trigonal PbMgSeTe (space group P3m1, no. 156) was studied in r2SCAN+rVV10, where its V/N equals 36.2 Å³ per atom.
SnGeO4 (space group Cmmm) (-1% biaxial strain in the (001) plane) was studied in LDA, where its energy relative to the unstrained structure equals 2.344 meV/atom and its average in-plane stress (σxx + σyy)/2 (tensile > 0) equals -3.715 GPa.
Within LDA, monoclinic Sc2InBN4 (space group P2/m, no. 10) is found to have a V/N of 12.2 Å³ per atom.
Within PBE, tetragonal LiCu3 (space group I4/mmm, no. 139) (-1.5% biaxial strain in the (110) plane) is found to have a theoretical Eg of 0.00 eV.
monoclinic HfGeSi4N8 (space group Pm, no. 6) (-1.2% biaxial strain in the (001) plane) was studied in PBEsol, where its effective mass of electrons equals 1.07 m0.
Within rVV10, monoclinic ordered W0.5Mo0.5O3 (space group P2_1/m, no. 11) (-2% biaxial strain in the (001) plane) (remark: doubtful) is found to have an energy relative to the unstrained structure of 9.503 meV/atom.
monoclinic NaTlH4N2 (space group Pm, no. 6) (at 3 GPa) was studied in LDA, where its crystallographic density Dx equals 5.400 g/cm^3, its mean distance to the closest neighbouring atom equals 1.359 Å and its average distance from the Tl site to its 12 nearest neighbors equals 2.765 Å.
trigonal W2Mo (space group P-3m1, no. 164) (+1.5% biaxial strain in the (0001) plane, other dimensions held) was studied in EAM (force field) (remark: without LO-TO splitting), where its highest phonon wavenumber at q = 0 (without LO–TO splitting) equals 230 cm-1.
Within PBE, orthorhombic BaSiO3 (space group Amm2, no. 38) is found to have a V/N of 13.9 Å³ per atom.
trigonal CdGeN2 (space group P3m1, no. 156) (+2% biaxial strain in the (0001) plane) was studied in rSCAN, where its density of states within about 0.2 eV of the Fermi energy equals 0.130 states/eV per atom.
tetragonal KCu4Se3 (space group P4/mmm, no. 123) was studied in r2SCAN, where its formation enthalpy equals -0.46 eV/atom.
Within HSE06, orthorhombic Ti2TaVS8 (space group Cmm2, no. 35) is found to have a maximum atom-resolved spin moment of 1.656 Bohr magnetons.
Within PBE, tetragonal Mn3Co3Sn2 (space group P4mm, no. 99) (remark: not the ground state) is found to have a magnetization M of 1.33 μB per atom.
Within SevenNet-0 (machine-learned potential), BaCaHf2O6 (space group P4/mmm) (on the lattice of BaPbHf2O6) is found to have a lowest optical phonon frequency at Γ (imaginary shown as negative) of -125.2 cm-1.
Within PBEsol, HfTiNb2N4 (space group P2/m) (-0.75% biaxial strain in the (001) plane) is found to have a density of states within about 0.2 eV of the Fermi energy of 0.400 states/eV per atom, an energy relative to the unstrained structure of 1.888 meV/atom and an average in-plane stress (σxx + σyy)/2 (tensile > 0) of -3.719 GPa.
A sheet of Ge2PBr (-2.4% biaxial strain in its plane) was studied in HSE06, where its theoretical Eg equals 1.52 eV.
cubic Al7Mo (space group Pm-3, no. 200) was studied in EAM (force field) (remark: without LO-TO splitting), where its highest phonon wavenumber at q = 0 (without LO–TO splitting) equals 335 cm-1.
Within WC, trigonal ordered CuIn0.5Ga0.5O2 (space group P-3m1, no. 164) (+0.5% uniaxial strain along [0001]) is found to have a theoretical smallest direct gap of 0.909 eV.
Within PBEsol, trigonal ordered Cd0.5Zn0.5Te (space group P3m1, no. 156) (-1.5% biaxial strain in the (0001) plane) is found to have an energy relative to the unstrained structure of 3.964 meV/atom and an average in-plane stress (σxx + σyy)/2 (tensile > 0) of -1.320 GPa.
Within HSEsol, hexagonal BaAgAs (space group P6_3/mmc, no. 194) (+3% biaxial strain in the (10-10) plane, other dimensions held) is found to have a theoretical Eg of 0.26 eV.
Within LDA, monoclinic GaB2N2As (space group Cm, no. 8) is found to have a V/N of 9.8 Å³ per atom.
Within SevenNet-0 (machine-learned potential), trigonal MnFePd (space group P3m1, no. 156) (remark: not the ground state) is found to have a V/N of 12.7 Å³ per atom.
Within PBEsol, tetragonal ordered SrHf0.5Ti0.5O3 (space group P4/mmm, no. 123) (remark: doubtful) is found to have an effective mass of electrons of 0.64 m0.
Within MACE-MPA-0 (machine-learned potential), calcite-type AlBO3 (space group R-3c, no. 167) is found to have a formation enthalpy of -2.87 eV/atom.